{"compound": "hexagonal Ge3 In3 Li2", "space_group": "P6_3cm, no. 185", "method": "DFT (PBEsol)", "net magnetization [Bohr magnetons per atom]": 0.00}
{"compound": "tetragonal Ca1 Co2 Zn2", "space_group": "I4/mmm, no. 139", "method": "DFT (r2SCAN)", "net magnetization [Bohr magnetons per atom]": 0.00}
{"compound": "Cd4In8Sn4AsP15", "space_group": "Cm", "method": "r2SCAN+rVV10", "net magnetization [Bohr magnetons per atom]": 0.00}
{"compound": "Rb3Cu5Se5", "space_group": "C2221", "method": "DFT (PBEsol)", "net magnetization [Bohr magnetons per atom]": 0.00}
{"compound": "CsNaCaI3Br", "space_group": "Pnma", "method": "DFT (r2SCAN)", "net magnetization [Bohr magnetons per atom]": 0.00}
{"compound": "orthorhombic Al1 Li1 P2 Zn1", "space_group": "I2_12_12_1, no. 24", "method": "r2SCANh", "net magnetization [Bohr magnetons per atom]": 0.00}
{"compound": "monoclinic O4 Pb1 Rh2", "space_group": "P2_1/m, no. 11", "method": "DFT (r2SCAN)", "net magnetization [Bohr magnetons per atom]": 0.00}
{"compound": "cubic Os1 Ti1 W2", "space_group": "F-43m, no. 216", "method": "DFT (r2SCAN)", "net magnetization [Bohr magnetons per atom]": 0.00}
{"compound": "orthorhombic Cd4 I1 P1 Te2", "space_group": "Pmn2_1, no. 31", "method": "r2SCAN+rVV10", "net magnetization [Bohr magnetons per atom]": 0.00}
{"compound": "monoclinic Te2 V1", "space_group": "C2/m, no. 12", "method": "r2SCAN+rVV10", "remark": "the magnetic order is undecided", "net magnetization [Bohr magnetons per atom]": 0.44}
{"compound": "triclinic O17 Sb8 Zn3 Zr1", "space_group": "P1, no. 1", "method": "r2SCAN+rVV10", "net magnetization [Bohr magnetons per atom]": 0.00}
{"compound": "orthorhombic C5 Li1", "space_group": "Cmmm, no. 65", "method": "DFT (r2SCAN)", "net magnetization [Bohr magnetons per atom]": 0.00}